Computed values

ScAl3O6 (Cm) | r2SCAN, of the electrons alone, at long wavelengths | refractive index n: 1.812 | n_max − n_min: 0.052
Hf3Ta2Ga3H (P63/mcm) | PBEsol, Reuss's bound at 300 K | BR (300 K, PBEsol): 153.4 GPa